Simulation summary

Formula & Space group & Case & Theory & Bader charge of one Si atom 2.1 Å from the defect center [e] & Bader charge of one Si atom 2.2 Å from the defect center [e] & Average Bader charge of 2 O atoms 2.7 Å from the defect center [e] & Average Bader charge of 2 O atoms 2.8 Å from the defect center [e] & Bader charge of one O atom 2.9 Å from the defect center [e] & Average Bader charge of 3 O atoms 3.0 Å from the defect center [e] \\
\hline
α-quartz SiO2 & P3221 & C on O's site next to interstitial H, charge +1 & r2SCAN & 3.16 & 3.16 & -1.58 & -1.60 & -1.61 & -1.60 \\